Computed values

We ran LAK on r2SCAN geometries on an O atom (bonded to 1 In, 1 Ga and 1 Zn at 1.80 to 2.06 Å) in amorphous In-Ga-Zn oxide (In:Ga:Zn = 1:2:1) (defect-free, quenched sample 5) (remark: such values missed their lab check; a learned potential made the glass) and found that its ¹⁷O QCC (C_Q) is 4.47 MHz.
We ran optB86b-vdW on r2SCAN geometries on dissolved Mo in OsAl (Pm-3m) (rich limits set by the pure elements or spontaneous vacancies, ignoring other compounds) (remark: the same calculation in r2SCAN missed its lab check; this route is in doubt) and found that its Q (V_Os mechanism, equilibrium, Os-rich, from the most stable site) is 5.01 eV and its activation energy for Os-vacancy-mediated diffusion at equilibrium under Al-rich conditions, referenced to the most stable site is 3.22 eV.
When the Li-Si pair (Li_Zn–Si_Ga) in InGaZnO4 (IGZO) (P2/m, monoclinic) (ordered-cation model, N↑ − N↓ equivalent to 1 μB at q = +1 and 0 μB at q = 0) is calculated with DFT-HSE06, the trap level E_t − E_v (1+/0) is 0.42 eV and the trap depth E_c − E_t (1+/0) is 2.60 eV.
We ran r2SCAN+rVV10//rev-vdW-DF2 on CF3CHO* → CF3CO* + H* on Ir(111) precovered with 3.9 N/nm² (supercell area of 1.03 nm²) (remark: the same calculation in rev-vdW-DF2 missed its lab check on clean surfaces' barriers; the clean surface's value is doubtful) and found that its transition-state destabilization relative to the clean surface, both energies referenced to the gas (positive = less stable) is 0.29 eV.
We ran PBE0-D3(BJ)//ωB97X-D3(BJ) on the gas-phase reaction SiBr4 + (CH3)3CNH2 → SiBr3NHC(CH3)3 + HBr and found that its enthalpy of reaction at 298 K is 6.1 kJ/mol.
We ran harmonic transition-state theory on r2SCAN+rVV10//rev-vdW-DF2 on the reaction Rh(EtCp)(cod)* → Rh(cyclo[C(CHCH3)CHCHCHCH])(cod)* + H* on Rh(111) precovered with 10.2 H per nm² (1.57 nm² cell, cod: 1,5-cyclooctadiene) (remark: the same calculation in rev-vdW-DF2 missed its lab check on clean surfaces' barriers; the slab's lower magnetic state isn't used; may be too fast, as any rise to the separated fragments isn't counted) and found that its 200 °C forward rate constant, log10(k/s⁻¹) is 11.2, its 300 °C forward rate constant, log10(k/s⁻¹) is 11.5 and its 400 °C forward rate constant, log10(k/s⁻¹) is 11.7.
We ran rev-vdW-DF2 on r2SCAN+rVV10 geometries on the reaction Zn-O + HF → Zn-F + H-O of one molecule with one Zn-O bond in ZnSnO3 in the amorphous state (for a single typical 2.09 Å bond, target Zn 5-fold coordinated by O, leaving O attached to 2 Sn and 1 Zn at 97° and 122° to the bond) (remark: the same calculation in r2SCAN+rVV10 missed its lab check on reaction energies; a learned potential made the glass; other bonds change too; the search is unsure in glasses with a metal; the molecule falls apart with no barrier; the attacked bond doesn't fully break; includes a lasting rearrangement of the glass) and found that its energy change on reaction, starting from the free gas and the gas-free glass (negative when favoured) is 0.79 eV.
We ran r2SCAN+rVV10 on amorphous Si2N2O whose surface holds 1.7 NH2, 3.4 OH and 3.4 NH per nm², following adsorption of 6.8 HF per nm² (1.18 nm² supercell) (remark: a rebuilt layer, which a real surface needn't reach; one patch of a glass that a learned potential made; the starting surface has a lower form) and found that its q_Si from Bader analysis before modification, averaged over surface Si that will bond to 1 added F is 3.27 e, its mean atoms-in-molecules (AIM) Bader charge after the modification for surface Si having 1 added F in its coordination shell is 3.32 e, its mean length of the intact back bonds to N, O before the modification (surface Si bonded to 1 F of the added atoms) is 1.680 Å and its mean length of the intact back bonds to N, O after the modification (surface Si bonded to 1 F of the added atoms) is 1.663 Å.
When an O atom (bonded to 2 In and 2 Zn; 3.16 Å from the defect) at an O vacancy holding one H (charge +1; as H on metal; the missing O was bonded to 3 In and 1 Zn; nearest metals In at 2.0 Å, Zn at 2.3 Å, In at 2.4 Å, In at 2.5 Å and Zn at 2.8 Å) in amorphous oxide with a metal composition of In:Ga:Zn = 2:1:3 is calculated with LAK on r2SCAN geometries (remark: such values missed their lab check; a learned potential made the glass), the ¹⁷O QCC (C_Q) is -2.03 MHz.
We ran DD-PBE0 on HSE06 geometries on a vacancy of B in h-BN (P63/mmc) (at the measured lattice, charge 0, spin 1/2, about C2v symmetry, nucleus: N with 3 B at 1.44 to 1.45 Å, 2.38 Å from the atom with the most spin, mean of 4 alike) (remark: may be spin-contaminated; the sign means little, as η is near 1) and found that its C_Q(¹⁴N) is -0.38 MHz.
We ran DFT-r2SCAN on an extra Ti atom in amorphous SiO2 (charge +2, Fermi level at mid-gap, mean over cells' lowest sites) (remark: not checked against measurements; a learned potential made the glass) and found that its heat of solution relative to bulk Ti is 1.54 eV and its E_sol (ref. free Ti atom) is -3.10 eV.
When the etch step (*Ge)(*GeH)GeI2 + HI(g) → (*Ge)GeI3 + *GeH2 (HI breaking the Ge-Ge chain bond; once the site has reacted with 1 HI) on H-terminated Ge(110) (one H per surface Ge atom) (cell area 1.36 nm²) is calculated with rev-vdW-DF2//r2SCAN+rVV10 (remark: r2SCAN+rVV10 missed its lab check on barriers; a higher saddle may lie on the way; a lower path may exist; other bonds change too; the saddle covers only a later part of the step; the saddle covers only part of the step), the reverse activation energy is 1.77 eV.
We ran PBEsol with a finer k-mesh on r2SCAN+rVV10 geometries on a shorted ZnO thin-film capacitor (wurtzite structure, (0001) orientation) with MoN(0001) electrodes terminated by nitrogen (single-domain film of 8 cation layers, abrupt interfaces, NiAs-type MoN coherently strained to the film) (remark: the same calculation in r2SCAN+rVV10 missed its lab check; an electrode reconstructed; carriers spilled into the film in r2SCAN+rVV10, so barriers and fields reflect a pinned band edge, not the interface; includes any change in the interface's bonding) and found that its change in electron Schottky barrier height on polarization reversal (P away from minus toward the electrode) is 0.53 eV.
We ran DFT (LDA) on non-polar orthorhombic (Pbcn) HfO2 with S on 3.12% of the anion sites (no applied stress or strain, modeled with a Hf32O62S2 cell) (remark: not checked against measurements) and found that its relative energy (polar Pca2_1 phase = 0) is 88.7 meV per formula unit.
We ran rev-vdW-DF2 on the band of the bend of OH bonded to Hf and Si (mixed with the torsion of OH bonded to B; the lower in wavenumber of 2 such; one mode per cell) at the reacting site after the step B-O-H* + Hf(NMe2)4 → B-O-Hf(NMe2)3* + HNMe2 (earlier: BCl3 binds at O-H and loses Cl as HCl, then H2O replaces the grafted group's Cl with OH, releasing HCl (twice)) on α-cristobalite SiO2(101) with 4.9 single silanols per nm² (1.6 nm² cell) (remark: not checked against measurements; the product may have lower forms; less sure, as it couples to atoms that were held) and found that its infrared intensity I_⊥ (per cell, field perpendicular to the surface plane) is 30 km/mol.
When the aqueous cleavage of the Si-N bond of Si(OSiH3)(NH2)2-NHSiH3 (a cluster model of silicon oxynitride) by water (helped by NH3) (3 further explicit waters, etchant at 1 mol/L, associative path) is calculated with ωB97M-V/C-PCM//B3LYP-D4 (remark: this method missed its lab check), the Gibbs free energy of association of the separated reactants into the reactant complex at 25 °C is 30.1 kJ/mol, the free energy of the Si–O bond-forming transition state TS1 relative to the isolated reactants at 25 °C is 56.5 kJ/mol, the Gibbs free energy at 25 °C of adduct intermediate Int1 referenced to the infinitely separated reactants is 52.8 kJ/mol, the relative free energy at 25 °C of the adduct formed as the second intermediate, with the sum of the isolated reactants set to zero is 55.2 kJ/mol, the Gibbs free energy of the third intermediate (adduct) relative to the separated reactants at 25 °C is 6.2 kJ/mol and the G(TS4) − G(separated reactants) for H transfer at 25 °C is 60.3 kJ/mol.